Computed values

When substitutional Al on the W site in 2H-S2W (Δμ_i = 0 for all elements, relative to the elemental phases) is calculated with HSE06 (remark: a lower state may be missing; a hybrid suits this metal reservoir poorly; not checked against measurements), the formation energy with the Fermi level at midgap is 2.71 eV, the preferred defect charge q with the electron chemical potential at mid-gap is -1 e, the defect formation energy ΔH_D,q (q = 0, E_F = E_V) is 3.18 eV and the defect formation energy ΔH_D,q (q = -1, E_F = E_V) is 3.51 eV.
We ran rev-vdW-DF2 with HSE06 band edges on the Mg interstitial in HfZrO4 (hafnium zirconium oxide) in P-1 (ordered compound, μ_i set to the pure elements) (remark: a lower state may be missing; not checked against measurements) and found that its formation energy with the Fermi level at midgap is -0.48 eV and its preferred defect charge q with the electron chemical potential at mid-gap is 2 e.
We ran rev-vdW-DF2 with HSE06 band edges on substitutional Mg on the In site in ZnInGaO4 (zinc indium gallium oxide) in R3m (Δμ_i = 0 for all elements, relative to the elemental phases) (remark: not checked against measurements) and found that its formation energy with the Fermi level at midgap is -0.96 eV and its preferred defect charge q with the electron chemical potential at mid-gap is -1 e.
When substitutional Ti on the In site in InAl7N8 (indium aluminum nitride) in Cm (ordered compound, μ_i set to the pure elements) is calculated with r2SCAN with HSE06 band edges (remark: not checked against measurements), the formation energy with the Fermi level at midgap is -3.82 eV and the preferred defect charge q with the electron chemical potential at mid-gap is 1 e.